Calculated properties

According to PBEsol, at 300 K with vibrations, CoUC2 (P4/nmm) has a PBEsol volume at 300 K including vibrational effects of 10.75 Å³/atom.
At the PBEsol, at 300 K with vibrations level, Zn2Ni (Cmcm) shows a PBEsol volume at 300 K including vibrational effects of 12.32 Å³/atom.